Simulation summary

According to r2SCAN meta-GGA, Zr2BiS [R-3m] has an E_f of -1.05 eV/atom.
At the r2SCAN meta-GGA level, Ca₂Cu₅N₃ [Amm2, No. 38] shows an E_f of -0.23 eV/atom.
At the r2SCAN meta-GGA level, YNiSi [P-6m2, No. 187] shows an E_f of -0.81 eV/atom.
At the r²SCAN+rVV10 level, SrY₂Te₄ [Cmcm, No. 63] shows an E_f of -1.78 eV/atom.
At the r²SCAN+U level, Bi6Fe4O15 [P1] shows an E_f of -1.46 eV/atom.
At the DFT (PBEsol) level, Mn3Al2C [P4132] shows an E_f of -0.17 eV/atom.
According to r²SCAN+U, Ni3MoO6 [C2/m] has an E_f of -1.45 eV/atom.
At the r²SCAN+rVV10 level, CrSn₃P₄ [P-3, No. 147] shows an E_f of -0.12 eV/atom.